Sr2Pd3SnAs4 (P-4m2) | DFT (r2SCAN) | unscreened Drude ħω_p: 3.31 eV | lowest principal unscreened plasma frequency: 1.70 eV | lowest plasmon energy: 13.20 eV | solar-weighted absorptance of an optically thick sample: 46 % | VLT (10 nm film): 38 % | width of the photon-energy range with hyperbolic dispersion: 0.00 eV
NbRu5Si4 (P4/mmm) | DFT (r2SCAN) | unscreened Drude ħω_p: 5.62 eV | lowest principal unscreened plasma frequency: 4.11 eV | solar-weighted absorptance of an optically thick sample: 46 % | VLT (10 nm film): 27 % | average interband contribution to Im(ε) in the 800–2500 nm range: 14
Ni3Rh2 (I4/mmm) | DFT (r2SCAN) | unscreened Drude ħω_p: 6.92 eV | lowest principal unscreened plasma frequency: 6.10 eV | plasmonic FOM (−Re ε/Im ε) at 633 nm: 0.74 | solar-weighted absorptance of an optically thick sample: 25 % | VLT (10 nm film): 16 % | width of the photon-energy range with hyperbolic dispersion: 0.00 eV
Y12Ni5Al (Immm) | DFT (r2SCAN) | unscreened Drude ħω_p: 1.71 eV | lowest plasmon energy: 12.42 eV | plasmonic FOM (−Re ε/Im ε) at 633 nm: 0.16 | solar-weighted absorptance of an optically thick sample: 43 % | VLT (10 nm film): 28 % | width of the photon-energy range with hyperbolic dispersion: 0.00 eV
Sc2Rh5SnGe2 (P4/mbm) | DFT (r2SCAN) | unscreened Drude ħω_p: 3.81 eV | lowest principal unscreened plasma frequency: 1.91 eV | lowest plasmon energy: 18.31 eV | solar-weighted absorptance of an optically thick sample: 45 % | VLT (10 nm film): 25 % | width of the photon-energy range with hyperbolic dispersion: 0.00 eV
La5Ru3Zn2 (I213) | DFT (r2SCAN) | unscreened Drude ħω_p: 1.49 eV | lowest plasmon energy: 11.48 eV | solar-weighted absorptance of an optically thick sample: 42 % | VLT (10 nm film): 17 % | average interband contribution to Im(ε) in the 800–2500 nm range: 37
Pt4CuSn (C2/m) | DFT (r2SCAN) | unscreened Drude ħω_p: 5.93 eV | lowest principal unscreened plasma frequency: 5.75 eV | plasmonic FOM (−Re ε/Im ε) at 633 nm: 0.51 | solar-weighted absorptance of an optically thick sample: 34 % | VLT (10 nm film): 29 % | width of the photon-energy range with hyperbolic dispersion: 0.00 eV
TaNiSi (P21/m) | DFT (r2SCAN) | unscreened Drude ħω_p: 1.77 eV | lowest principal unscreened plasma frequency: 1.44 eV | lowest plasmon energy: 21.26 eV | solar-weighted absorptance of an optically thick sample: 47 % | VLT (10 nm film): 22 % | width of the photon-energy range with hyperbolic dispersion: 0.00 eV
YAu6In (Pmm2) | DFT (r2SCAN) | unscreened Drude ħω_p: 5.22 eV | lowest principal unscreened plasma frequency: 5.00 eV | plasmonic FOM (−Re ε/Im ε) at 633 nm: 0.71 | solar-weighted absorptance of an optically thick sample: 32 % | VLT (10 nm film): 28 % | width of the photon-energy range with hyperbolic dispersion: 0.00 eV
Sc4SiN2S (P-6m2) | DFT (r2SCAN) | unscreened Drude ħω_p: 3.41 eV | lowest principal unscreened plasma frequency: 0.84 eV | lowest plasmon energy: 14.64 eV | solar-weighted absorptance of an optically thick sample: 51 % | VLT (10 nm film): 40 % | width of the photon-energy range with hyperbolic dispersion: 0.20 eV
Mg8Au2Ge (Immm) | DFT (r2SCAN) | unscreened Drude ħω_p: 4.80 eV | lowest principal unscreened plasma frequency: 4.43 eV | lowest plasmon energy: 12.29 eV | solar-weighted absorptance of an optically thick sample: 34 % | VLT (10 nm film): 13 % | width of the photon-energy range with hyperbolic dispersion: 0.00 eV
V4Mo3Ru (Pmmm) | DFT (r2SCAN) | unscreened Drude ħω_p: 6.15 eV | lowest principal unscreened plasma frequency: 5.82 eV | lowest plasmon energy: 11.16 eV | plasmonic FOM (−Re ε/Im ε) at 633 nm: 0.13 | solar-weighted absorptance of an optically thick sample: 34 % | VLT (10 nm film): 15 %
Ba3Rh6PtB2 (R-3m) | DFT (r2SCAN) | unscreened Drude ħω_p: 3.21 eV | lowest principal unscreened plasma frequency: 3.03 eV | lowest plasmon energy: 11.20 eV | plasmonic FOM (−Re ε/Im ε) at 633 nm: 0.11 | solar-weighted absorptance of an optically thick sample: 43 % | VLT (10 nm film): 33 %
Y2NiAu3Al4 (P-4m2) | DFT (r2SCAN) | unscreened Drude ħω_p: 5.08 eV | lowest principal unscreened plasma frequency: 4.15 eV | lowest plasmon energy: 14.31 eV | plasmonic FOM (−Re ε/Im ε) at 633 nm: 0.51 | solar-weighted absorptance of an optically thick sample: 38 % | VLT (10 nm film): 38 %
Y2PtCu3 (Pmm2) | DFT (r2SCAN) | unscreened Drude ħω_p: 4.78 eV | lowest principal unscreened plasma frequency: 3.94 eV | lowest plasmon energy: 12.11 eV | plasmonic FOM (−Re ε/Im ε) at 633 nm: 0.76 | solar-weighted absorptance of an optically thick sample: 35 % | VLT (10 nm film): 38 %
NiAu6Zn12 (R-3m) | DFT (r2SCAN) | unscreened Drude ħω_p: 4.95 eV | lowest principal unscreened plasma frequency: 4.48 eV | lowest plasmon energy: 11.31 eV | plasmonic FOM (−Re ε/Im ε) at 633 nm: 0.42 | solar-weighted absorptance of an optically thick sample: 28 % | VLT (10 nm film): 14 %